Calculated properties

[r²SCAN] 4H-SiC [P6_3mc], silicon-site magnesium complexed with interstitial carbon, polytype 4H, defect charge -2, positions: Si (4-fold C coordination, 1.88-1.89 Å) and C (4-fold Si coordination, 1.88-1.90 Å) (remark: such values missed their lab check): C 1s E_B(defective) − E_B(pristine) in the initial-state picture for an atom 1.1 Å from the defect centre = -1.13 eV, C 1s E_B(defective) − E_B(pristine) in the initial-state picture for an atom 1.4 Å from the defect centre = -1.09 eV, C 1s E_B(defective) − E_B(pristine) in the initial-state picture for an atom 2.3 Å from the defect centre = -1.82 eV, C 1s E_B(defective) − E_B(pristine) in the initial-state picture for an atom 2.6 Å from the defect centre = -1.74 eV, C 1s E_B(defective) − E_B(pristine) in the initial-state picture for an atom 2.7 Å from the defect centre = -1.86 eV, C 1s E_B(defective) − E_B(pristine) in the initial-state picture for an atom 3.1 Å from the defect centre = -0.96 eV